Computed values

With HSE06, we obtain for the monoclinic MoNb6(100) surface (#12) (film thickness 5.1 Å) a calculated energy band gap of 0.0 eV. Calculations on the tetragonal InZnZr2(100) surface (#139) (film thickness 8.7 Å) with HSE06 yield a calculated energy band gap of 0.0 eV. Calculations on the tetragonal Mg5Se4Te(100) surface (#119) (film thickness 8.6 Å) with MS0 yield an electron affinity χ of 2.9 eV. With DSH, we obtain for the neutral hydrogen interstitial in tetragonal ThNAt (#129) (24-atom supercell) a calculated HOMO-LUMO gap of 2.040 eV, a total spin magnetic moment of the cell of 1 Bohr magnetons and a largest single-site spin moment (m_max) of 0.284 Bohr magnetons. Calculations on orthorhombic Ga2Au5Ca (#71) with SevenNet-0 (machine-learned potential) yield an atomic volume of 20 Å^3/atom. Calculations on platinum incorporated on the palladium sublattice (site 2 of 2) in orthorhombic AlPd2 (#62) (on 1 of 16 sublattice sites) with HSE06 yield a DOS within ~0.4 eV of EF of 0.286 states/eV per atom. Calculations on the rhombohedral Al5NiCo2Ru2(11-20) surface (#166) (film thickness 6.1 Å) with HSE12s (remark: doubtful: it includes the strain energy of another functional's geometry) yield a surface energy σ of 2.5 J/m^2. Calculations on an isolated sheet of rhombohedral Bi2MgTe4 (#166) (1-layer-thick film) with HSE06+D3 yield an average distance from each atom to its closest neighbor of 2.999 Å, a vertical height h between the lowest and highest atoms of 10.82 Å and an a-axis lattice constant of 4.324 Å.